Computed values

According to PBEsol, C1 P1 Zr2 in P4/mmm, tetragonal has a compression modulus of 179 GPa.

At the PET-OMat-S (machine-learned potential) level, Al2 Bi1 P1 in I-42d, tetragonal shows a compression modulus of 56 GPa.

At the optB88-vdW level, Br6 Ge1 Rb1 Sb1 in P312, trigonal (remark: doubtful: it relaxed to a cell whose proportions differ from the given one's by over 8%) shows a compression modulus of 15 GPa.

According to SevenNet-l3i5 (machine-learned potential), Li1 N1 Sr2 Te1 in P4/mmm, tetragonal has a compression modulus of 47 GPa.